DFT results

With r2SCAN, we obtain for RhAgSr2O5 (Cmcm, #63) an Ag 4d partial density of states at the Fermi level per eV per Ag atom of 0.39, a Sr 4d partial density of states at the Fermi level per eV per Sr atom of 0.035, a Rh 4d partial density of states at the Fermi level per eV per Rh atom of 0.94 and an O 2p partial density of states at the Fermi level per eV per O atom of 0.28.
Calculations on Pd6ZnAl5 (Immm) with r2SCAN yield a Pd 4d partial density of states at the Fermi level per eV per Pd atom of 0.20, a Zn 3d partial density of states at the Fermi level per eV per Zn atom of 0.007 and an Al 3p partial density of states at the Fermi level per eV per Al atom of 0.32.
With r2SCAN, we obtain for TiCrPtO6 (P42nm, #102) a Pt 5d partial density of states at the Fermi level per eV per Pt atom of 0.022, a Cr 3d partial density of states at the Fermi level per eV per Cr atom of 0.13, a Ti 3d partial density of states at the Fermi level per eV per Ti atom of 0.010 and an O 2p partial density of states at the Fermi level per eV per O atom of 0.019.
With r2SCAN, we obtain for SnRhHf (P-62c, #190) a Hf 5d partial density of states at the Fermi level per eV per Hf atom of 0.52, a Rh 4d partial density of states at the Fermi level per eV per Rh atom of 0.30, a Sn 5s partial density of states at the Fermi level per eV per Sn atom of 0.026 and a Sn 5p partial density of states at the Fermi level per eV per Sn atom of 0.17.
Calculations on MnAl2 (Pnma) with r2SCAN yield a Mn 3d partial density of states at the Fermi level per eV per Mn atom of 0.68 and an Al 3p partial density of states at the Fermi level per eV per Al atom of 0.14.
Calculations on GaAg4Y5 (P4/mmm, #123) with r2SCAN yield an Y 4d partial density of states at the Fermi level per eV per Y atom of 0.77, an Ag 4d partial density of states at the Fermi level per eV per Ag atom of 0.056, a Ga 4s partial density of states at the Fermi level per eV per Ga atom of 0.022 and a Ga 4p partial density of states at the Fermi level per eV per Ga atom of 0.33.
With r2SCAN, we obtain for ZrHfMg (I4mm, #107) a Hf 5d partial density of states at the Fermi level per eV per Hf atom of 0.59 and a Zr 4d partial density of states at the Fermi level per eV per Zr atom of 0.62.
With r2SCAN, we obtain for Al4PdBa (Cmcm, #63) a Ba 5d partial density of states at the Fermi level per eV per Ba atom of 0.40, a Pd 4d partial density of states at the Fermi level per eV per Pd atom of 0.12 and an Al 3p partial density of states at the Fermi level per eV per Al atom of 0.27.